ScTiO (space group P4/nmm), (110) surface, 8.9 Å film by MS0 → E_vac − EF 3.09 eV
PdNiCu (space group I4mm), (110) surface, 9.4 Å film by vdW-DF-cx → E_vac − EF 4.83 eV
Mg-Sc-Ru compound MgSc3Ru2 (space group P4/mmm), (1 1 0) facet, 4.5 Å film by vdW-DF2 → E_vac − EF 3.33 eV
rock-salt InAs(0 0 1) surface (space group Fm-3m), 11.3 Å film by rMGGAC (remark: doubtful: the run may have ended in a false, metastable or unconverged electronic or spin state) → E_vac − EF 4.75 eV [expt.: InAs (zincblende, F-43m): work function = 4.55 eV]
strontium iridium silicide SrIr2Si2 (space group P4/nmm), (1 0 0) facet, 8.3 Å film by SCAN+rVV10 → E_vac − EF 3.88 eV
LaCuRhGe2 (space group I-4m2), (100) surface, 6.3 Å film by r2SCAN → E_vac − EF 3.71 eV
V4GaGeC2(11-20) surface (space group P-6m2), 5.9 Å film by HSE12 → E_vac − EF 4.05 eV
Mg-La-Y compound MgLaY, (100)-oriented film, about 8 Å thick, with Cd for the outermost Mg by r2SCAN → E_vac − EF 3.12 eV
Mn-Al compound MnAl (space group P4/mmm), (1 0 1) facet, 12.8 Å film by mBEEF → E_vac − EF 4.77 eV
silver fluoride AgF2 (space group Pbcn), (0 1 0) facet, 10.6 Å film by r2SCAN (remark: doubtful) → E_vac − EF 7.41 eV
CaIr2SiGe(1 0 0) surface (space group I4mm), 6.2 Å film by LDA → E_vac − EF 4.59 eV
La-Ni-Au compound LaNiAu2 (space group Cmcm), (0 0 1) facet, 7.5 Å film by r2SCAN → E_vac − EF 4.20 eV
hafnium nitride Hf2N (space group Pnnm), (0 1 0) facet, 13.6 Å film by r2SCAN+D3(BJ)+SOC → E_vac − EF 3.74 eV
Ni-Au-Cu compound NiAu4Cu5 (space group P4/mmm), (1 0 1) facet, 11.0 Å film by r2SCAN → E_vac − EF 4.82 eV
MgScRhPd (space group F-43m), (110) surface, 8.9 Å film by HISS → E_vac − EF 4.04 eV
molybdenum silicide MoSi2 (space group Pnma), (0 0 1) facet, 12.5 Å film by r2SCAN+SOC → E_vac − EF 3.70 eV [expt.: MoSi2 (I4/mmm): work function = 4.73 eV]
V-Pd-Ag compound VPd2Ag (space group P4/mmm), (1 1 0) facet, 9.8 Å film by r2SCAN → E_vac − EF 4.48 eV
Ag-Cu compound Ag3Cu2 (space group I4/mmm), (1 1 0) facet, 5.9 Å film by PBEsol → E_vac − EF 4.53 eV
Ti2C (space group Pnma), (100) surface, 14.9 Å film by PBEsol → E_vac − EF 2.78 eV
In2Sb4Se4Te5, Ge substituting for Sb (site 3 of 4) in a sheet, 25% Ge by TASK (remark: doubtful) → E_vac − EF 5.15 eV
Pu2Ni2Sn (space group P4/mbm), (100) surface, 7.0 Å film by r2SCAN (remark: not the ground state) → E_vac − EF 2.95 eV
lanthanum iron iridium silicide LaFeIrSi2 (space group I-4m2), (1 0 0) facet, 12.2 Å film by r2SCAN (remark: doubtful) → E_vac − EF 3.83 eV
Ta-Rh-Al compound TaRhAl2 (space group P4/mmm), (1 1 0) facet, 16.5 Å film by PBEsol → E_vac − EF 4.53 eV
TiAu2Al, (110) film, about 9 Å thick by LDA → E_vac − EF 4.63 eV